Calculated properties

Task: estimate the r2SCAN+rVV10 result for a free-standing (011) slab of nonpolar orthorhombic (Pbcn) HfO2 with 8 cation layers (indices in the a, b, c = 4.9, 5.7, 5.2 Å setting, adsorbate-free) (remark: not checked against measurements; the k-mesh can miss a band edge).
Answer: VBM depth below the mean vacuum level of the two faces 7.46 eV, mean electron affinity of the two faces 2.70 eV and calculated band-gap energy (counting any surface states) 4.77 eV

Task: estimate the PBEsol ΔSCF on r2SCAN geometries result for a sulfur–oxygen defect pair (S(O)–O(i)) in alpha-quartz SiO2 (P3_221) (charge -2, atom: Si with 3 O at 1.65 to 1.67 Å and 1 S at 1.97 Å, 2.0 Å from the defect) (remark: such values missed their lab check; the frozen core may make Si's shifts 10 to 20% too large).
Answer: ΔEB(Si 2p) relative to the perfect crystal -2.95 eV

Task: estimate the DD-RSH-CAM result for a substitutional gold impurity at the aluminum site in ordered In0.125Al0.875N (Cm) (chemically ordered alloy, 4b site, 4 N neighbors, mean bond length 1.90 Å) (remark: spin-orbit coupling matters here, and is left out; less sure for a partly filled d or f shell).
Answer: double acceptor level (-/2-) above Ev 3.14 eV and double acceptor level (-/2-) below Ec 2.09 eV

Q: What does rev-vdW-DF2 give for AlI3 (P2_1/c) (remark: not checked against measurements)?
A: The harmonic formation free energy at 200 °C relative to solid Al and gaseous I2 at 1 bar is -0.672 eV per atom, the harmonic formation free energy at 300 °C relative to solid Al and gaseous I2 at 1 bar is -0.618 eV per atom and the harmonic formation free energy at 400 °C relative to solid Al and gaseous I2 at 1 bar is -0.565 eV per atom.

Task: estimate the r2SCAN+rVV10 result for AlCl3 adsorbed on Si(100)-(2×1), with one F on each dimer atom (coverage 0.85 per nm², intact) (remark: at best metastable, as a reacted form is lower in r2SCAN+rVV10).
Answer: net atoms-in-molecules (Bader) charge on the adsorbate 0.09 e and change in vacuum level on adsorption 0.17 eV

Task: estimate the DFT (r2SCAN) result for an O atom (bonded to 1 In, 1 Ga and 1 Zn; 3.44 Å from the defect) at an O vacancy holding two H (charge +2; as one H on metal and a hydroxyl; the missing O was bonded to 2 Ga and 1 Zn; nearest metals Ga at 1.8 Å, Ga at 1.9 Å, Zn at 2.1 Å, Ga at 2.5 Å and Ga at 3.7 Å) in non-crystalline In–Ga–Zn oxide with [In]:[Ga]:[Zn] = 2:1:1 (remark: not checked against measurements; a learned potential made the glass; without the cell's charged background, about 0.2 eV higher per unit of positive charge; with the core hole its sign may differ).
Answer: O 1s binding energy shift in the initial-state approximation, relative to the O mean in the pristine film -0.07 eV and O 1s binding energy shift in the initial-state approximation, relative to the same atom without the defect 0.24 eV

Q: What does r2SCAN-D4/SMD//B3LYP-D4 give for the aqueous reaction H2O + SiH(GeH3)2(SiH3) → SiH(OH)(GeH3)2 + SiH4 (undissociated molecules at 1 mol/L in pure water, no explicit solvent) (remark: checked against only a few measurements)?
A: The reaction free energy at 25 °C is -56.6 kJ mol⁻¹.

Q: What does rev-vdW-DF2 give for Rh(cyclo[C(CHCH3)CHCHCHCH])(cod) adsorbed on Rh(111) (cod: 1,5-cyclooctadiene) (remark: this method missed its lab check; some starts fell apart, so it may be short-lived)?
A: The formation energy w.r.t. Rh(s) + CH4(g) + H2(g) is 12.08 eV.

Q: What does PBEsol on r2SCAN+rVV10 geometries give for La impurity replacing Hf at the 180° DW on (100) in the polar o-phase (Pca2_1) of HfO2 (tetragonal mode preserved across the wall, polar layers in registry, charge state -1, defect at (0, 0, 0) in the nonpolar parent cell, one defect per 51 Å² of wall) (remark: not checked against measurements; the wall slides freely from some places; the fixed cell favours places midway through a step; uncorrected for its images' field, which can attract the wall)?
A: The defect–wall interaction energy, with attraction counted as positive is 0.165 eV.

Task: estimate the r2SCAN+rVV10 result for a bilayer of α-In2Se3-type Ga2S3 (fourfold side down) on α-In2Se3-type Ga2S3 (fourfold side up) sliding from AcBbA BaAcB to AcBbA CbBaC stacking (site order: bottom to top, uppercase = anion) (remark: not checked against measurements; the shear stress is rough).
Answer: peak interlayer shear stress (out of AcBbA BaAcB stacking) 315 MPa

Q: What does optB88-vdW//rev-vdW-DF2 give for *Al(N(CH3)2)3Cl → *Al(N(CH3)2)3 + *Cl on γ-TiAl(110) (Al-terminated) (remark: this method puts whole depositions too far uphill)?
A: The ΔE of reaction with adsorbates at infinite separation is 0.20 eV.

Task: estimate the optB88-vdW//rev-vdW-DF2 result for SiH3SiH2* → SiH3* + SiH2* over the Si-terminated (011) facet of IrSi (b < a < c) (remark: the same calculation in rev-vdW-DF2 missed its lab check; an adsorbate has partly split; further bonds break past the saddle).
Answer: activation barrier relative to the adsorbed reactant 0.70 eV